DFT results

anatase phase of TiO$_{2}$, (001) film strained 50% of the way to the lattice of SrVO3, space group I41/amd, the ideal anatase cell's axes a ≤ b by DFT (LDA) (remark: the same calculation in r2SCAN+rVV10 missed its lab check; r2SCAN+rVV10 missed a lab check of how strain shifts anatase's soft mode) -> soft-mode frequency along the a axis 233 cm^-1, soft-mode wavenumber along b 233 cm^-1, soft-mode frequency along the c axis 350 cm^-1, soft-mode fraction of the ionic dielectric constant along a 0.80, relative weight of the soft mode in the phonon part of the permittivity (E ∥ b) 0.80, fractional soft-mode contribution to ε$_{ion}$ along c 1
anatase-phase TiO$_{2}$ in which tin replaces 2 of the titanium atoms in 8 formula units, single stress-free SQS cell, C2/m, axes as in undistorted anatase, a ≤ b by DFT-PBEsol (remark: the same calculation in r2SCAN+rVV10 missed its lab check) -> soft-mode frequency along the a axis 122 cm^-1, soft-mode wavenumber along b 54 cm^-1, soft-mode frequency along the c axis 307 cm^-1, soft-mode fraction of the ionic dielectric constant along a 0.58, relative weight of the soft mode in the phonon part of the permittivity (E ∥ b) 0.15, fractional soft-mode contribution to ε$_{ion}$ along c 0.37
SrTiO$_{3}$ (perovskite, 8 f.u.) with 1 N-for-O and 1 F-for-O substitutions, zero-stress geometry in P1, lowest-energy atomic arrangement found, axes chosen so that a$_{pc}$ ≤ b$_{pc}$ ≤ c$_{pc}$ by r2SCAN+rVV10 (remark: this method missed its lab check; functionals disagree on how polar it is; the cell is polar, so this may be a frozen ferroelectric's response; its symmetry isn't settled; omits the quantum motion that keeps real SrTiO3 non-polar) -> soft-mode frequency along the a axis 13 cm^-1, soft-mode wavenumber along b 13 cm^-1, soft-mode frequency along the c axis 29 cm^-1, soft-mode fraction of the ionic dielectric constant along a 0.44, relative weight of the soft mode in the phonon part of the permittivity (E ∥ b) 0.40, fractional soft-mode contribution to ε$_{ion}$ along c 0.11
anatase TiO2 with 2 Ga for Ti and 2 interstitial H in 8 formula units, lowest arrangement found, stress-free, space group P21, the ideal anatase cell's axes a ≤ b by DFT (LDA) (remark: the same calculation in r2SCAN+rVV10 missed its lab check) -> soft-mode frequency along the a axis 256 cm^-1, soft-mode wavenumber along b 256 cm^-1, soft-mode frequency along the c axis 308 cm^-1, soft-mode fraction of the ionic dielectric constant along a 0.17, relative weight of the soft mode in the phonon part of the permittivity (E ∥ b) 0.17, fractional soft-mode contribution to ε$_{ion}$ along c 0.19
perovskite CaTiO3, (001) film at +3% biaxial strain, space group Pmn21, pseudocubic axes a ≤ b by DFT-PBEsol (remark: the same calculation in r2SCAN+rVV10 missed its lab check; the cell is polar, so this may be a frozen ferroelectric's response; r2SCAN+rVV10 missed a lab check of how strain shifts anatase's soft mode) -> soft-mode frequency along the a axis 213 cm^-1, soft-mode wavenumber along b 213 cm^-1, soft-mode frequency along the c axis 150 cm^-1, soft-mode fraction of the ionic dielectric constant along a 0.20, relative weight of the soft mode in the phonon part of the permittivity (E ∥ b) 0.20, fractional soft-mode contribution to ε$_{ion}$ along c 0.22
TiO$_{2}$:Ge (rutile, 6 Ge_Ti in 8 f.u.), one fully relaxed SQS cell, Imm2, axes of the ideal rutile cell, a ≤ b by DFT-PBEsol (remark: the same calculation in r2SCAN+rVV10 missed its lab check; undoped rutile TiO2 comes out much too soft) -> soft-mode frequency along the a axis 30 cm^-1, soft-mode wavenumber along b 30 cm^-1, soft-mode frequency along the c axis 412 cm^-1, soft-mode fraction of the ionic dielectric constant along a 0.84, relative weight of the soft mode in the phonon part of the permittivity (E ∥ b) 0.84, fractional soft-mode contribution to ε$_{ion}$ along c 0.89
rutile TiO2 with 1 Zr for Ti in 8 formula units, (101) film clamped to the lattice of IrO2, space group P-1, the ideal rutile cell's axes by DFT-PBEsol (remark: the same calculation in r2SCAN+rVV10 missed its lab check; for one orientation of the dopants; r2SCAN+rVV10 missed a lab check of how strain shifts anatase's soft mode; undoped rutile TiO2 comes out much too soft) -> soft-mode frequency along the a axis 48 cm^-1, soft-mode wavenumber along b 48 cm^-1, soft-mode frequency along the c axis 48 cm^-1, soft-mode fraction of the ionic dielectric constant along a 0.42, relative weight of the soft mode in the phonon part of the permittivity (E ∥ b) 0.29, fractional soft-mode contribution to ε$_{ion}$ along c 0.39
anatase-phase TiO$_{2}$ in which zirconium replaces 1 of the titanium atoms in 8 formula units, epitaxial (101) film at 0% misfit strain, P$\bar{4}$2m symmetry, axes referred to the undistorted anatase cell by DFT (LDA) (remark: the same calculation in r2SCAN+rVV10 missed its lab check; r2SCAN+rVV10 missed a lab check of how strain shifts anatase's soft mode) -> soft-mode frequency along the a axis 108 cm^-1, soft-mode wavenumber along b 110 cm^-1, soft-mode frequency along the c axis 309 cm^-1, soft-mode fraction of the ionic dielectric constant along a 0.18, relative weight of the soft mode in the phonon part of the permittivity (E ∥ b) 0.19, fractional soft-mode contribution to ε$_{ion}$ along c 0.42